compound	symmetry	method	remark	theoretical maximum solar cell efficiency for a film 500 nm thick [%]
NbTeI	R3m	r2SCAN+rVV10 with independent particles and G0W0's gap	on G0W0's gap	18.1